DFT results

WC predicts that a two-dimensional structure of Mo₂NbSe₄Te₂ has an E_vac − E_F of 5.16 eV. DFT-LDA predicts that the (110) surface of RhInBi (space group F-43m) (6.8 Å film) has an E_vac − E_F of 4.35 eV. AM05 gives the (101) surface of W2B (space group I4/mcm) (7.2 Å film) an E_vac − E_F of 4.01 eV. GGA-PBEsol gives tetragonal Sc-Ru-Pt-Sn compound ScRuPtSn (space group I4̄m2) a minimum optical phonon frequency ω_min at the Γ point (imaginary modes negative) of 121.0 cm⁻¹. r²SCAN gives the (010) surface plane of orthorhombic ZrRhGe (zirconium rhodium germanide) (space group Pnma) (film 4.0 angstroms in thickness) (remark: doubtful: the average over energy may be far from the value at the Fermi level itself, and can even change the other way) an average DOS within approximately ±0.2 eV of the Fermi level of 0.648 states/eV per atom. HSE predicts that a slab cut parallel to the (001) plane of Ti-Pt-Au compound TiPtAu (slab thickness of about 8 Å, indexed in the ordered cell, Au atoms nearest the surface replaced with Cu) has an average DOS within approximately ±0.2 eV of the Fermi level of 0.756 states/eV per atom. r²SCAN predicts that a neutral Ga-on-P antisite defect (site 3 of 3) in monoclinic GaAl₄P₃As₂ (space group Cm) (30-atom host supercell) has an average nearest-neighbor outward relaxation at the defect site of 0.074 Å and a maximum host-atom displacement of 0.132 Å. BEEF-vdW gives orthorhombic TiHfSiGeO₈ (space group Imm2) a direction-averaged hole mass m_h (harmonic mean) of 1.816 m_0 and an ω_max(Γ) of the simulation cell of 827.9 cm⁻¹. GGA-PBEsol gives Li on the Ir site in cubic Ir-Pd compound IrPd₇ (space group Fm3̄m) (substitution level 1/4) a substitution energy of -1.00 eV. rMS-RPBEl gives a neutral Zn vacancy in orthorhombic Au-Cu-Zn compound AuCu₅Zn₂ (space group Pbam) (32-atom host supercell) an average DOS within approximately ±0.4 eV of the Fermi level of 0.297 states/eV per atom. r²SCAN predicts that a neutral V vacancy (site 2 of 3) in V3Rh5 (space group Amm2) (32-atom cell) has a near-E_F spin polarization of 7.95 % and a largest on-site spin moment of 1.634 μ_B. HSE gives the (100) surface plane of monoclinic RhAgTe₄ (rhodium silver telluride) (space group P2/m) (film 5.1 angstroms in thickness) (remark: doubtful) an E_vac − E_F of 4.95 eV. r²SCAN gives hexagonal V₄AuAlC₂ (vanadium gold aluminum carbide) (space group P6̄m2) a ΔH_f of -0.55 eV/atom. r2SCAN+rVV10 gives a neutral W vacancy (site 3 of 3) in monoclinic W₃NbSe₆Te₂ (space group Pm) (24-atom supercell, referenced to the pure elements) a formation energy E_f of 3.65 eV. r²SCAN gives tetragonal Ni-Zn-Al compound NiZnAl₄ (space group I4₁/amd) an average DOS within approximately ±0.4 eV of the Fermi level of 0.291 states/eV per atom. HSEsol gives the (100) surface plane of tetragonal SnNi₆TeSe (space group I4mm) (film 3.7 angstroms in thickness) an E_vac − E_F of 4.61 eV.